the reaction CH3OH* → CH3O* + H* on Mo(110) precovered with 1.7 PhEt per nm², 1.75 nm² cell, PhEt: ethylbenzene; rev-vdW-DF2 (remark: this method missed its lab check on clean surfaces' barriers; the search may have missed a lower arrangement of the layer; the clean surface's cell may differ in width); coverage-induced shift of the transition-state energy from its clean-surface value, both relative to the gas phase 0.13 eV
reaction Rh(CH3C(O)CHC(CH2)O)(acac)2* → Rh(acac)2* + CH3C(O)CHC(CH2)O* on Rh(111) precovered with 15.9 Si per nm², 1.57 nm² cell, acac: acetylacetonate; optB88-vdW//rev-vdW-DF2 (remark: the same calculation in rev-vdW-DF2 missed its lab check on clean surfaces' barriers; the saddle has no imaginary mode on a rigid slab; the saddle is mainly another motion than the bond's breaking; it binds differently on the clean surface; the clean surface's cell may differ in width); coverage-induced shift of the transition-state energy from its clean-surface value, both relative to the gas phase 0.03 eV
decomposition of CH3CH2OH* to CH3CH2O* + H* over Ru(0001) in the presence of coadsorbed cyclopentadienyl (Cp) at 1.9 nm⁻², 1.59 nm² surface supercell; RPBE//rev-vdW-DF2 (remark: the clean surface's cell may differ in width); coverage-induced shift of the transition-state energy from its clean-surface value, both relative to the gas phase 0.07 eV
reaction Ir(acac)(CO)2* + O* → Ir(CH3C(O)CC(CH3)O)(CO)2* + OH* on Ir(111) precovered with 5.0 O per nm², 1.61 nm² cell, acac: acetylacetonate; r2SCAN+rVV10//rev-vdW-DF2 (remark: the same calculation in rev-vdW-DF2 missed its lab check on clean surfaces' barriers; the clean surface's cell may differ in width); coverage-induced shift of the transition-state energy from its clean-surface value, both relative to the gas phase 0.93 eV
reaction Ti(cyclo[CCHCHCHCH])* → Ti* + cyclo[CCHCHCHCH]* on Si-terminated C54-TiSi2(111) precovered with 2.2 Ti(Cp) per nm², 1.82 nm² surface supercell; optB88-vdW//rev-vdW-DF2 (remark: the same calculation in rev-vdW-DF2 missed its lab check on clean surfaces' barriers; only an estimate, as no saddle converged; the clean surface's cell may differ in width); coverage-induced shift of the transition-state energy from its clean-surface value, both relative to the gas phase 0.48 eV
hydrogen transfer to the surface (SiH3Cl* → SiH2Cl* + H*) on Si-terminated CoSi2(111) with an initial Si adatom density of 16.1 nm⁻², 1.12 nm² surface supercell; r2SCAN+rVV10//rev-vdW-DF2 (remark: the same calculation in rev-vdW-DF2 missed its lab check on clean surfaces' barriers; DFT didn't follow the whole path; the clean surface's value is doubtful; it binds differently on the clean surface); coverage-induced shift of the transition-state energy from its clean-surface value, both relative to the gas phase 0.31 eV
surface reaction Al(CH3)3(a) → Al(CH3)2(a) + CH3(a) on Al-terminated θ-CuAl2(001) prefunctionalized with 2.2 acac groups/nm², 1.83 nm² cell, acac: acetylacetonate; RPBE//rev-vdW-DF2 (remark: the layer has a lower arrangement that the search missed; the layer rearranges into a higher form than its reference, and a lower one may exist; the barrier may be too low, as DFT didn't follow the whole path; getting through the layer probably has a higher barrier; it binds differently on the clean surface; the clean surface's cell may differ in width); coverage-induced shift of the transition-state energy from its clean-surface value, both relative to the gas phase 1.76 eV
surface reaction SiH2I2(ads) → SiHI2(ads) + H(ads) on Ni/Si-terminated NiSi(111) with 2.6 Si adatoms per nm², 1.16 nm² surface supercell; rev-vdW-DF2 (remark: this method missed its lab check on clean surfaces' barriers; the clean surface's value is doubtful; DFT didn't follow the whole path; it binds differently on the clean surface); coverage-induced shift of the transition-state energy from its clean-surface value, both relative to the gas phase 1.26 eV
the reaction SiH3Cl* → SiH3* + Cl* on Si-terminated tetragonal MoSi2(112) precovered with 16.9 Si per nm², 1.24 nm² cell; rev-vdW-DF2 (remark: this method missed its lab check on clean surfaces' barriers; the layer has a lower arrangement that the search missed; the surface itself rearranges; counts from the reactant's rearranged layer; it binds differently on the clean surface); coverage-induced shift of the transition-state energy from its clean-surface value, both relative to the gas phase 0.26 eV